Calculations on an ordered monolayer of the phosphonic acid C4H11O3P (R-PO(OH)2 → RPO3H* + H*, R = butyl, H* on a surface anion) on clean α-Al₂O₃(0001) surface (surface density 2.56 molecules per nm², 1 in each cell) with optB88-vdW on rev-vdW-DF2 geometries (remark: this kind of calculation missed its lab check; such changes were mostly too negative; protons moved, so the layer isn't quite the equation's product; includes a rearrangement of the surface) yield a coating-induced vacuum level shift without band bending of -0.45 eV.
Calculations on an ordered monolayer of the phosphonic acid C4H11O3P (R-PO(OH)2 → RPO3H* + ½ H2, R = butyl) on bare Cu(111) substrate (surface density 5.21 molecules per nm², 2 in each cell) with rev-vdW-DF2 (remark: this kind of calculation missed its lab check; such changes were mostly too negative) yield an overlayer-induced change in work function ΔW of -1.10 eV.